Calculated properties

Q: What does HSE give for MgCd2Sb2 (No. 142)?
A: The theoretical direct band gap is 0.78 eV.

Task: estimate the HSE result for Sr3Ca6Sn2GeS12 (No. 25).
Answer: theoretical direct band gap 1.12 eV

Task: estimate the r2SCAN, from the Fermi surface result for LiGa2F6 (No. 136).
Answer: mean intraband plasma frequency 2.95 eV

Q: What does r²SCAN give for Y2AsN (No. 166)?
A: The formation energy is -1.66 eV atom⁻¹.